First-principles data

Compound; System; Method; Remark; Transition level above valence band of amorphous Si3N4 (+2/0) [eV]
V_O near the interface of SiO2 and Si3N4, with SiO2 on top; interface 2, depth 5.2 Å into a-SiO2, 2 silicon neighbors; HISS; "one site in one model; not converged with the cell's size; the same calculation in HSE06 missed its lab check"; 0.92